HSE predicts that Pd3NiSe6 in R3, no. 146 has a DOS near EF (about ±0.4 eV) of 0.410 states/eV per atom.
r2SCAN+SOC gives Mo8P5 in Pm a DOS near EF (about ±0.4 eV) of 0.529 states/eV per atom.
GGA-PBEsol gives a neutral zinc antisite on the silver site (Zn_Ag) in Zr4AgZn in P4/mmm, no. 123 (24-atom simulation cell) a DOS near EF (about ±0.4 eV) of 0.854 states/eV per atom.
GGA-PBEsol gives a neutral Nb-on-Al antisite (next to 8 Al, 2 Mo, 1 Nb and 1 Ti) in TiNbMo2Al12 in I4/mmm (32-atom cell) a DOS near EF (about ±0.4 eV) of 0.416 states/eV per atom.
r²SCAN gives the neutral nitrogen vacancy (V_N) (next to 4 Y and 2 Zr) in Y5Zr3N8 in R-3m, no. 166 (32-atom simulation cell) a DOS near EF (about ±0.4 eV) of 0.234 states/eV per atom.
GGA-PBEsol predicts that a boron substitutional on tellurium (B_Te) (12-fold site) in keithconnite (Pd20Te7) (1 out of 7) has a DOS near EF (about ±0.4 eV) of 0.473 states/eV per atom.
r2SCAN+rVV10 predicts that a gold substitutional on platinum (Au_Pt) in Nb2PtSi2 in C2/m, no. 12 (1 out of 6) has a DOS near EF (about ±0.4 eV) of 0.404 states/eV per atom.
GGA-PBEsol predicts that a neutral H interstitial in Ti2Nb8Ge3Si3 in P1 (32-atom cell) has a DOS near EF (about ±0.4 eV) of 0.627 states/eV per atom.
rVV10 gives an arsenic substitutional on sulfur (As_S) (site 3 of 4) in TaSn3S8 in C2/m, no. 12 (1 out of 24) a DOS near EF (about ±0.4 eV) of 0.193 states/eV per atom.
r²SCAN predicts that Ba3Pd7Ag2 in C2/m, no. 12 has a DOS near EF (about ±0.4 eV) of 0.264 states/eV per atom.
GGA-PBEsol gives MgY3Ag4 in P4/mmm, no. 123 a DOS near EF (about ±0.4 eV) of 0.742 states/eV per atom.
GGA-PBEsol gives a neutral native tin interstitial (Sn_i) in Ag2SnSiTe4 in Fmm2, no. 42 (32-atom simulation cell) a DOS near EF (about ±0.4 eV) of 0.152 states/eV per atom.